Simulation summary

Q: What does HISS give for interstitial C in beta-Si3N4 (P63/m) (net spin 1 μB at charge +1 and 2 μB at charge 0, in a metastable form at charge +1)?
A: The total mass-weighted distortion ΔQ (+1/0) is 8.50 amu^½ Å and the maximum atomic displacement between charge states +1 and 0 is 1.98 Å.

Q: What does HISS give for the V_O–Sn_Ga center in InGaZnO4 (P2/m) (ordered cation arrangement, at the O site with 1 Ga and 3 In nearest neighbours, mean distance 2.15 Å, net magnetization 0 μB in charge state +3 and 1 μB in charge state +2, metastable structure in charge state +2) (remark: one charge is never the lowest (negative U); the pair isn't bound at some charges)?
A: The total mass-weighted distortion ΔQ (+3/+2) is 7.33 amu^½ Å and the maximum atomic displacement between charge states +3 and +2 is 0.57 Å.

Task: estimate the DFT-HSE06 result for a Fe_Hf center in monoclinic HfO2 (spin magnetic moments of 4 and 5 μB in charge states 0 and -1, respectively) (remark: the spin is unsure).
Answer: total mass-weighted distortion ΔQ (0/-1) 2.61 amu^½ Å and maximum atomic displacement between charge states 0 and -1 0.19 Å

Q: What does DD-r²SCAN give for the V_O–Sn_Si center in α-quartz SiO2 (spin magnetic moments of 0 and 1 μB in charge states +2 and +1, respectively) (remark: it has rearranged away from the named sites; one charge is never the lowest (negative U); an unsure charge correction)?
A: The total mass-weighted distortion ΔQ (+2/+1) is 16.37 amu^½ Å and the maximum atomic displacement between charge states +2 and +1 is 1.44 Å.

Q: What does DD-r²SCAN give for a Pd_Ga center in GaN (spin magnetic moments of 2 and 1 μB in charge states -1 and -2, respectively)?
A: The total mass-weighted distortion ΔQ (-1/-2) is 1.59 amu^½ Å and the maximum atomic displacement between charge states -1 and -2 is 0.14 Å.

Q: What does DD-r²SCAN give for an O_C center in 4H-SiC (C(h) site, total magnetization 0 μ_B (q = +2) and 1 μ_B (q = +1))?
A: The total mass-weighted distortion ΔQ (+2/+1) is 2.37 amu^½ Å and the maximum atomic displacement between charge states +2 and +1 is 0.47 Å.

Q: What does DFT-HSE06 give for O vacancy near the amorphous HfO2/amorphous SiO2 interface (3.1 Å from interface 1 in a-SiO2, coordinated by 2 Si) (remark: one site in one model; a metastable level; this method missed its lab check; includes rebonding)?
A: The mass-weighted distortion ΔQ (+1/0) is 20.3 amu^½ Å.

Task: estimate the DFT-r2SCAN result for a Rh_Al center in α-Al2O3 (spin magnetic moments of 1 and 0 μB in charge states +1 and 0, respectively).
Answer: total mass-weighted distortion ΔQ (+1/0) 0.79 amu^½ Å and maximum atomic displacement between charge states +1 and 0 0.06 Å

Q: What does DFT-r2SCAN give for a Fe_Ga center in β-Ga2O3 (Ga site, CN = 6 (O), d_avg = 2.00 Å, M = 4 μB (q = +1), 5 μB (q = 0)) (remark: the spin is unsure)?
A: The total mass-weighted distortion ΔQ (+1/0) is 1.97 amu^½ Å and the maximum atomic displacement between charge states +1 and 0 is 0.16 Å.

Task: estimate the DFT-r2SCAN result for the C_i–As_Si center in Si (net spin moment: 0 μB for charge +1, 1 μB for charge 0, metastable defect configuration for charge 0).
Answer: total mass-weighted distortion ΔQ (+1/0) 1.46 amu^½ Å and maximum atomic displacement between charge states +1 and 0 0.24 Å

Q: What does HISS give for a P_O center in MgO (spin magnetic moments of 1 and 0 μB in charge states 0 and -1, respectively)?
A: The total mass-weighted distortion ΔQ (0/-1) is 1.33 amu^½ Å and the maximum atomic displacement between charge states 0 and -1 is 0.08 Å.

Task: estimate the DFT-r2SCAN result for a C_i center in Ge (spin magnetic moments of 1 and 0 μB in charge states +1 and 0, respectively) (remark: the spin is unsure).
Answer: total mass-weighted distortion ΔQ (+1/0) 2.45 amu^½ Å and maximum atomic displacement between charge states +1 and 0 0.39 Å

Q: What does DD-r²SCAN give for a Rh_Zr center in monoclinic ZrO2 (spin magnetic moments of 1 and 0 μB in charge states 0 and -1, respectively)?
A: The total mass-weighted distortion ΔQ (0/-1) is 1.32 amu^½ Å and the maximum atomic displacement between charge states 0 and -1 is 0.10 Å.

Q: What does DFT-HSE06 give for an N vacancy near the interface of SiO2 on Si3N4 (6.2 Å into the amorphous Si3N4 from interface 2, at a site bonded to 3 Si) (remark: one site in one model; the glass itself may hold the carrier; a nearby site is lower; a lower state of another sort isn't counted; includes a wider rearrangement of the stack; not converged with the cell's size; this method missed its lab check; includes rebonding)?
A: The mass-weighted distortion ΔQ (+3/+1) is 13.7 amu^½ Å.

Task: estimate the DFT-r2SCAN result for a vacancy of O next to a vacancy of O in bixbyite In2O3 (Ia-3) (net spin 1 μB at charge +3 and 0 μB at charge +2, in a metastable form at charge +3) (remark: one charge is never the lowest (negative U); the pair isn't bound at some charges).
Answer: total mass-weighted distortion ΔQ (+3/+2) 2.87 amu^½ Å and maximum atomic displacement between charge states +3 and +2 0.22 Å

Task: estimate the DFT-r2SCAN result for a Ta_Si center in zinc blende SiGe (chemically ordered alloy, total spin moment of 1 μ_B in the 0 charge state and 2 μ_B in the -1 charge state).
Answer: total mass-weighted distortion ΔQ (0/-1) 0.81 amu^½ Å and maximum atomic displacement between charge states 0 and -1 0.02 Å